First-principles data

According to HSE06 (partly with r2SCAN force constants) + T-matrix and Boltzmann transport, substitutional Rh on the Mg site in MgO (magnesium oxide) (Fm-3m, #225) (charge +1, no free-carrier scattering) (remark: the same calculation in r2SCAN missed its lab check on dopants that give free carriers; the defect's scattering is probably a little low) has a threshold defect concentration (lowering the lattice thermal conductivity at 300 K by 10%) of 3.5e+19 cm⁻³ and a threshold defect concentration (lowering the lattice thermal conductivity at 300 K by 50%) of 5.4e+20 cm⁻³.